First-principles data

wurtzite gallium nitride, As-H pair ($\mathrm{As_{N}}$–$\mathrm{H_{i}}$), charge state -1, Cs symmetry by RPBE at r2SCAN's lattice => d$_{min}$(H–Ga) at the defect 1.627 Å